{"compound": "Pt1 Rh5", "space_group": "P4/mmm, no. 123", "method": "r²SCAN", "softest optical mode frequency at q = 0 (negative if unstable) [cm⁻¹]": 84.27}
{"compound": "Co4P4SeS3", "space_group": "R3", "system": "+2.4% biaxial strain in the (10-10) plane, other dimensions held", "method": "PBEsol", "softest optical mode frequency at q = 0 (negative if unstable) [cm⁻¹]": 173.5}
{"compound": "L12 TaRh3", "space_group": "Pm-3m, no. 221", "system": "+1.2% uniaxial strain along [001]", "method": "PET-OMAD-S (machine-learned potential)", "softest optical mode frequency at q = 0 (negative if unstable) [cm⁻¹]": 129.4}
{"compound": "Ca1 Gd2 In1 S1", "space_group": "P4/mmm, no. 123", "method": "SevenNet-0 (machine-learned potential)", "remark": "not the ground state", "softest optical mode frequency at q = 0 (negative if unstable) [cm⁻¹]": 42.31}
{"compound": "cadmium thiogallate (CdGa2S4)", "space_group": "P-42m, no. 111", "method": "HSE06", "softest optical mode frequency at q = 0 (negative if unstable) [cm⁻¹]": 73.67}
{"compound": "nickel trifluoride (NiF3)", "space_group": "Pm-3m, no. 221", "system": "on the lattice of TiF3", "method": "r²SCAN", "remark": "doubtful", "softest optical mode frequency at q = 0 (negative if unstable) [cm⁻¹]": 163.6}
{"compound": "PbZrP2O8", "space_group": "P-3m1", "system": "on the lattice of BaZrP2O8", "method": "r²SCAN", "softest optical mode frequency at q = 0 (negative if unstable) [cm⁻¹]": -82.29}
{"compound": "La2InGe", "space_group": "Fm-3m", "method": "SevenNet-0 (machine-learned potential)", "softest optical mode frequency at q = 0 (negative if unstable) [cm⁻¹]": 46.24}
{"compound": "Ge1 S1 Sc2", "space_group": "R-3m, no. 166", "method": "r²SCAN", "softest optical mode frequency at q = 0 (negative if unstable) [cm⁻¹]": 183.5}
{"compound": "As1 H4 P3 Ra4", "space_group": "R3m, no. 160", "method": "PBEsol", "softest optical mode frequency at q = 0 (negative if unstable) [cm⁻¹]": 39.75}
{"compound": "Al3 As4 Ga1", "space_group": "P-4m2, no. 115", "method": "r²SCAN", "softest optical mode frequency at q = 0 (negative if unstable) [cm⁻¹]": 78.53, "lattice thermal conductivity (κ_xx + κ_yy + κ_zz)/3 at room temperature [W/(m·K)]": 47.46, "in-plane (⊥ c) lattice thermal conductivity at room temperature [W/(m·K)]": 50.83, "lattice thermal conductivity κ_L along c at room temperature [W/(m·K)]": 40.72, "isotopically pure lattice thermal conductivity κ_pure at room temperature, averaged over x, y and z [W/(m·K)]": 47.97}
{"compound": "Al2 Ni3 Pd1 Ti2", "space_group": "P-4m2, no. 115", "system": "+4.5% shear strain between [001] and [100]", "method": "r²SCAN", "softest optical mode frequency at q = 0 (negative if unstable) [cm⁻¹]": 86.17}
{"compound": "Mg3Zr2Ru", "space_group": "P4/mmm", "method": "PBEsol", "softest optical mode frequency at q = 0 (negative if unstable) [cm⁻¹]": 43.50}
{"compound": "Ni5 Ta1", "space_group": "Cmmm, no. 65", "method": "HSE06", "softest optical mode frequency at q = 0 (negative if unstable) [cm⁻¹]": 142.1}
{"compound": "Al4 As4 Hg1 S1", "space_group": "R3m, no. 160", "system": "on the lattice of HgGa4As4S", "method": "r²SCAN", "softest optical mode frequency at q = 0 (negative if unstable) [cm⁻¹]": 26.99}
{"compound": "Hf2 Ni1 V3", "space_group": "R-3m, no. 166", "system": "on the lattice of Ta2V3Ni", "method": "PBEsol", "softest optical mode frequency at q = 0 (negative if unstable) [cm⁻¹]": 133.3}
{"compound": "copper cadmium germanium selenide (Cu2CdGeSe4)", "space_group": "I-4, no. 82", "system": "on the lattice of Cu2ZnGeSe4", "method": "LDA", "softest optical mode frequency at q = 0 (negative if unstable) [cm⁻¹]": 43.44}
{"compound": "Pd1 Ti2 V3", "space_group": "R-3m, no. 166", "system": "on the lattice of Ti2V3Ni", "method": "PBEsol", "softest optical mode frequency at q = 0 (negative if unstable) [cm⁻¹]": 154.6}
{"compound": "Si3 Sn1", "space_group": "P-4m2, no. 115", "system": "at 2 GPa", "method": "PBEsol", "softest optical mode frequency at q = 0 (negative if unstable) [cm⁻¹]": 80.54}
{"compound": "Ca1 Hf2 N4 Sr1", "space_group": "P4mm, no. 99", "system": "+0.8% biaxial strain in the (001) plane", "method": "PBEsol", "softest optical mode frequency at q = 0 (negative if unstable) [cm⁻¹]": -83.30, "orientationally averaged electronic relative permittivity ε_r,∞": 6.857, "direction-averaged n(0)": 2.619, "Δn (n_e − n_o)": 0.011}
{"compound": "Br3 Cl1 H2 Sc2", "space_group": "P3m1, no. 156", "method": "rVV10", "softest optical mode frequency at q = 0 (negative if unstable) [cm⁻¹]": 21.22}
{"compound": "rhombohedral barium titanate", "method": "HSE06", "softest optical mode frequency at q = 0 (negative if unstable) [cm⁻¹]": 166.6}
{"compound": "Pd5 Rh1", "space_group": "P4/mmm, no. 123", "system": "-3% biaxial strain in the (100) plane, other dimensions held", "method": "r²SCAN", "softest optical mode frequency at q = 0 (negative if unstable) [cm⁻¹]": 81.30}
{"compound": "B1 Cd2", "space_group": "P-3m1, no. 164", "method": "r²SCAN", "softest optical mode frequency at q = 0 (negative if unstable) [cm⁻¹]": 29.93}